Computed values

With r2SCAN, we obtain for Mn3Pd2Au4 (P-1) a Mn 3d PDOS per atom integrated over occupied states of 5.4, a manganese 3d band centre (filled states only, Fermi level at zero) of -3.45 eV, a Pd 4d PDOS per atom integrated over occupied states of 9.5, a palladium 4d band centre (filled states only, Fermi level at zero) of -2.77 eV, an Au 5d PDOS per atom integrated over occupied states of 9.7 and a gold 5d band centre (filled states only, Fermi level at zero) of -4.86 eV. With r2SCAN+U, we obtain for Na2CrH2F8 (C2/m) a Cr 3d PDOS per atom integrated over occupied states of 3.7, a normalized first moment of the occupied Cr 3d projected density of states about the VBM of -3.17 eV, a H 1s PDOS per atom integrated over occupied states of 0.3, a normalized first moment of the occupied H 1s projected density of states about the VBM of -6.53 eV, a F 2p PDOS per atom integrated over occupied states of 5.6 and a normalized first moment of the occupied F 2p projected density of states about the VBM of -2.90 eV. With r2SCAN+rVV10, we obtain for Ag2AuAsTe4 (P2/m) an As 4p PDOS per atom integrated over occupied states of 3.0, an arsenic 4p band centre (filled states only, Fermi level at zero) of -4.01 eV, a Te 5s PDOS per atom integrated over occupied states of 1.9, a tellurium 5s band centre (filled states only, Fermi level at zero) of -11.55 eV, a Te 5p PDOS per atom integrated over occupied states of 4.3 and a tellurium 5p band centre (filled states only, Fermi level at zero) of -3.19 eV. Calculations on C2GaSeTi4 (P-6m2) with r2SCAN yield a C 2p PDOS per atom integrated over occupied states of 3.4, a carbon 2p band centre (filled states only, Fermi level at zero) of -3.50 eV, a Se 4p PDOS per atom integrated over occupied states of 4.6 and a selenium 4p band centre (filled states only, Fermi level at zero) of -4.77 eV. Calculations on CaGe2LaPt5 (P4/mmm) with r2SCAN yield a La 5d PDOS per atom integrated over occupied states of 2.3, a lanthanum 5d band centre (filled states only, Fermi level at zero) of -3.62 eV, a La 4f PDOS per atom integrated over occupied states of 0.3, a lanthanum 4f band centre (filled states only, Fermi level at zero) of -2.96 eV, a Pt 5d PDOS per atom integrated over occupied states of 9.0 and a platinum 5d band centre (filled states only, Fermi level at zero) of -3.47 eV. Calculations on Co2SnTi (P63/mmc) with r2SCAN yield a Co 3d PDOS per atom integrated over occupied states of 7.9, a cobalt 3d band centre (filled states only, Fermi level at zero) of -2.38 eV, a Ti 3d PDOS per atom integrated over occupied states of 2.9, a titanium 3d band centre (filled states only, Fermi level at zero) of -2.37 eV, a Sn 5s PDOS per atom integrated over occupied states of 1.4 and a tin 5s band centre (filled states only, Fermi level at zero) of -8.87 eV. Calculations on VB3 (Amm2) with r2SCAN yield a V 3d PDOS per atom integrated over occupied states of 3.9, a vanadium 3d band centre (filled states only, Fermi level at zero) of -3.32 eV, a B 2p PDOS per atom integrated over occupied states of 2.5 and a boron 2p band centre (filled states only, Fermi level at zero) of -6.33 eV. Calculations on Cu3MnTi8 (P4/mmm) with r2SCAN yield a Ti 3d PDOS per atom integrated over occupied states of 3.0, a titanium 3d band centre (filled states only, Fermi level at zero) of -1.38 eV, a Mn 3d PDOS per atom integrated over occupied states of 5.6, a manganese 3d band centre (filled states only, Fermi level at zero) of -2.58 eV, a Cu 3d PDOS per atom integrated over occupied states of 9.7 and a copper 3d band centre (filled states only, Fermi level at zero) of -3.54 eV. With r2SCAN+rVV10, we obtain for C24H38N6O4P2PdS4 (P-1) a S 3p PDOS per atom integrated over occupied states of 4.4 and a normalized first moment of the occupied S 3p projected density of states about the VBM of -2.34 eV. Calculations on ordered In0.5Ga1.5Sn (Cmmm) with r2SCAN yield an In 5s PDOS per atom integrated over occupied states of 1.2, an indium 5s band centre (filled states only, Fermi level at zero) of -4.56 eV, an In 5p PDOS per atom integrated over occupied states of 1.7, an indium 5p band centre (filled states only, Fermi level at zero) of -4.32 eV, a Ga 4s PDOS per atom integrated over occupied states of 1.4 and a gallium 4s band centre (filled states only, Fermi level at zero) of -5.00 eV. Calculations on Li3O6Rh2Tl (C2/m) with r2SCAN yield an O 2p PDOS per atom integrated over occupied states of 5.0 and a normalized first moment of the occupied O 2p projected density of states about the VBM of -3.85 eV. With r2SCAN, we obtain for Tl3InF6 (Fm-3m) an In 5p PDOS per atom integrated over occupied states of 0.6, a normalized first moment of the occupied In 5p projected density of states about the VBM of -4.49 eV, a F 2p PDOS per atom integrated over occupied states of 5.6 and a normalized first moment of the occupied F 2p projected density of states about the VBM of -3.26 eV. With r2SCAN+rVV10, we obtain for dipotassium monosulfide (P63/mmc) a K 3p PDOS per atom integrated over occupied states of 6.0, a normalized first moment of the occupied K 3p projected density of states about the VBM of -13.83 eV, a S 3p PDOS per atom integrated over occupied states of 5.4 and a normalized first moment of the occupied S 3p projected density of states about the VBM of -0.81 eV. With r2SCAN, we obtain for Ga5O14TiY3 (P321) an Y 4d PDOS per atom integrated over occupied states of 1.1, a normalized first moment of the occupied Y 4d projected density of states about the VBM of -2.30 eV, a Ga 4s PDOS per atom integrated over occupied states of 0.5, a normalized first moment of the occupied Ga 4s projected density of states about the VBM of -5.14 eV, a Ga 4p PDOS per atom integrated over occupied states of 0.7 and a normalized first moment of the occupied Ga 4p projected density of states about the VBM of -3.10 eV. With r2SCAN, we obtain for Cr3GeN (P-421m) a N 2p PDOS per atom integrated over occupied states of 4.3 and a nitrogen 2p band centre (filled states only, Fermi level at zero) of -5.69 eV. With r2SCAN, we obtain for Sc10C3Bi4 (I4/mmm) a Sc 3d PDOS per atom integrated over occupied states of 1.9, a scandium 3d band centre (filled states only, Fermi level at zero) of -2.52 eV, a C 2p PDOS per atom integrated over occupied states of 3.5, a carbon 2p band centre (filled states only, Fermi level at zero) of -3.18 eV, a Bi 6s PDOS per atom integrated over occupied states of 1.7 and a bismuth 6s band centre (filled states only, Fermi level at zero) of -11.99 eV. With r2SCAN, we obtain for MgRuP (Pnma) a Ru 4d PDOS per atom integrated over occupied states of 7.6, a ruthenium 4d band centre (filled states only, Fermi level at zero) of -2.94 eV, a P 3p PDOS per atom integrated over occupied states of 3.8 and a phosphorus 3p band centre (filled states only, Fermi level at zero) of -5.08 eV. With r2SCAN+rVV10, we obtain for La3NPd (P2/m) a La 5d PDOS per atom integrated over occupied states of 1.9, a lanthanum 5d band centre (filled states only, Fermi level at zero) of -1.86 eV, a La 4f PDOS per atom integrated over occupied states of 0.2, a lanthanum 4f band centre (filled states only, Fermi level at zero) of -2.01 eV, a Pd 4d PDOS per atom integrated over occupied states of 9.2 and a palladium 4d band centre (filled states only, Fermi level at zero) of -3.31 eV. Calculations on Ba2NdO6Ru (C2/m) with r2SCAN yield an O 2p PDOS per atom integrated over occupied states of 5.0 and a normalized first moment of the occupied O 2p projected density of states about the VBM of -2.41 eV. Calculations on F6FrInMg (Imma) with r2SCAN yield an In 5s PDOS per atom integrated over occupied states of 0.4, a normalized first moment of the occupied In 5s projected density of states about the VBM of -4.58 eV, an In 5p PDOS per atom integrated over occupied states of 0.5, a normalized first moment of the occupied In 5p projected density of states about the VBM of -2.97 eV, a F 2p PDOS per atom integrated over occupied states of 5.7 and a normalized first moment of the occupied F 2p projected density of states about the VBM of -1.61 eV. Calculations on AuCuS2Se2 (P21/m) with r2SCAN yield a S 3p PDOS per atom integrated over occupied states of 4.5 and a normalized first moment of the occupied S 3p projected density of states about the VBM of -4.00 eV. With r2SCAN, we obtain for BCoNb (Pnma) a Nb 4d PDOS per atom integrated over occupied states of 4.1, a niobium 4d band centre (filled states only, Fermi level at zero) of -2.90 eV, a Co 3d PDOS per atom integrated over occupied states of 7.8, a cobalt 3d band centre (filled states only, Fermi level at zero) of -2.15 eV, a B 2p PDOS per atom integrated over occupied states of 2.7 and a boron 2p band centre (filled states only, Fermi level at zero) of -3.54 eV. With r2SCAN, we obtain for F4MoO2Rb2 (Ama2) a F 2p PDOS per atom integrated over occupied states of 5.6 and a normalized first moment of the occupied F 2p projected density of states about the VBM of -2.25 eV. With r2SCAN, we obtain for B6Nb2TiV2 (Cmmm) a B 2p PDOS per atom integrated over occupied states of 2.6 and a boron 2p band centre (filled states only, Fermi level at zero) of -4.68 eV.